PaTiBr₆ (No. 12) by r²SCAN+U+rVV10 -> [101̄]-direction electron mass 1.6 m_0, m_e*[010] 50 m_0
CaRhZnGa2 (I-4m2) by r²SCAN -> unscreened plasma frequency 5.53 eV, rms band velocity at the Fermi level 6.49 ×10⁵ m/s, figure of merit ρ_0λ 11.0 ×10⁻¹⁶ Ω m², lowest Drude plasma frequency 4.70 eV, highest plasma frequency ω_p in any direction 5.90 eV, ρλ product along the best axis 9.90 ×10⁻¹⁶ Ω m²
La₃Rh₈In (No. 160) by r²SCAN -> volume-normalized absorption cross section of a small nanosphere in water (400–700 nm) 14 μm²/μm³, volume-normalized absorption cross section of a small nanosphere in water (700–1350 nm) 3.5 μm²/μm³
Al2SbP (I-42d) by r²SCAN+rVV10 -> Pugh's ratio B/G 1.78, longitudinal sound velocity 6.00 km s⁻¹, transverse speed of sound 3.40 km s⁻¹, Debye sound velocity v_D 3.78 km s⁻¹, θ_D 388 K, glass limit of κ_lat 0.85 W/(m·K)
Sc₄TiCu₅ (No. 123) by r²SCAN -> number of 3d electrons per scandium atom in filled states 2.0, band center ε_3d − E_F of occupied Sc states -1.91 eV, number of 3d electrons per titanium atom in filled states 3.0, band center ε_3d − E_F of occupied Ti states -1.56 eV, number of 3d electrons per copper atom in filled states 9.7, band center ε_3d − E_F of occupied Cu states -3.38 eV
CuGa₂AsS₂ (No. 119) by HSE -> theoretical E_gap 1.17 eV
CsLiAc₂Se₄ (No. 63) by r²SCAN+rVV10 -> volume 33.3 Å^3/atom
Ba₂TbNbO₆ (No. 87) by r²SCAN -> ΔH_f -3.39 eV atom⁻¹
KPd2Se3 (R-3m) by r²SCAN+rVV10 -> average Bader volume of K 21.8 Å³, average Bader volume of Pd 18.8 Å³, average Bader volume of Se 29.4 Å³
LaMg₉Rh₃ (No. 12) by r²SCAN -> interband ε_2 at 0.5 eV 112, interband ε_2 at 0.75 eV 63, interband ε_2 at 1 eV 44, interband ε_2 at 1.25 eV 27, interband ε_2 at 1.5 eV 18, interband ε_2 at 2 eV 15
Co₅Ni₄Pt₄ (No. 87) by r²SCAN -> unscreened plasma frequency 4.61 eV, rms band velocity at the Fermi level 3.41 ×10⁵ m/s, figure of merit ρ_0λ 11.9 ×10⁻¹⁶ Ω m², lowest Drude plasma frequency 4.26 eV, highest plasma frequency ω_p in any direction 4.78 eV, ρλ product along the best axis 11.6 ×10⁻¹⁶ Ω m²
CaCrF4 (I4/mcm) by r²SCAN+U -> average Bader volume of Ca 11.2 Å³, average Bader volume of Cr 11.5 Å³, average Bader volume of F 13.8 Å³